Computed values

* ordered In₀.₅Ga₀.₅Se, 2D sheet: GGA-PBEsol lowest zone-center optical phonon frequency (negative if imaginary) 44.54 cm-1
* TaMoS₄ (P6̄m2, No. 187): PBE+D3(BJ) lowest zone-center optical phonon frequency (negative if imaginary) 27.25 cm-1
* Bi₃V₃N₈ (Pm, No. 6): PET-OMat-S (machine-learned potential) lowest zone-center optical phonon frequency (negative if imaginary) 47.70 cm-1
* 1T-NbSe₂ (P3̄m1, No. 164): r2SCAN+rVV10 lowest zone-center optical phonon frequency (negative if imaginary) 151.6 cm-1
* BaGe₂O₅ (P1̄, No. 2): SevenNet-0 (machine-learned potential) lowest zone-center optical phonon frequency (negative if imaginary) -91.34 cm-1
* L10 PtZn, -3.6% (001) biaxial strain, out-of-plane dimension fixed: GGA-PBE lowest zone-center optical phonon frequency (negative if imaginary) 169.8 cm-1
* MgGeNP (P3m1), +1% uniaxial strain along [11-20]: GGA-PBEsol lowest zone-center optical phonon frequency (negative if imaginary) 135.6 cm-1, relative permittivity εr (electronic contribution, averaged over directions) 8.065, isotropically averaged refractive index n(λ → ∞) 2.840
* InGaSeTe (Ima2): MACE-MPA-0 (machine-learned potential) lowest zone-center optical phonon frequency (negative if imaginary) -38.90 cm-1
* trigonal Te (P3₁21, No. 152): GGA-PBE lowest zone-center optical phonon frequency (negative if imaginary) 82.15 cm-1
* orthorhombic perovskite KNbO₃, +2% strain along [100], no Poisson relaxation: GGA-PBE lowest zone-center optical phonon frequency (negative if imaginary) -205.7 cm-1, relative permittivity εr (electronic contribution, averaged over directions) 5.200; vs experimental value: unstrained KNbO3 (Amm2): electronic permittivity 4.5 (single crystal, at 1060 nm, square of refractive index at 1.06 um)
* polar orthorhombic ZrO₂, (100) in-plane biaxial strain of +3%: r²SCAN lowest zone-center optical phonon frequency (negative if imaginary) 113.2 cm-1, relative permittivity εr (electronic contribution, averaged over directions) 5.087, isotropically averaged refractive index n(λ → ∞) 2.256; vs experimental value: unstrained ZrO2 (cubic, Fm-3m): refractive index 2.18 (single crystal, at 589 nm, synthetic gem cubic zirconia); unstrained ZrO2 (phase not stated): electronic permittivity 4.8 (from refractive index squared)
* ordered In₀.₅Al₀.₅Sb (R3m, No. 160), +1.5% (0001) biaxial strain, out-of-plane dimension fixed: GGA-PBEsol lowest zone-center optical phonon frequency (negative if imaginary) 39.89 cm-1
* KRbAu2 (Fm-3m), -1.6% biaxial strain in the (001) plane: GGA-PBE lowest zone-center optical phonon frequency (negative if imaginary) 30.61 cm-1
* cubic BaZrO3 (Pm-3m), at 5 GPa: GGA-PBEsol lowest zone-center optical phonon frequency (negative if imaginary) 112.2 cm-1
* ordered HgSe₀.₅Te₀.₅ (P3m1, No. 156), +1% [112̄0] uniaxial strain: SevenNet-0 (machine-learned potential) lowest zone-center optical phonon frequency (negative if imaginary) 17.29 cm-1
* Fe₅Pt₂Ni₄Ag (Pmm2, No. 25): EAM (force field) lowest zone-center optical phonon frequency (negative if imaginary) 76.75 cm-1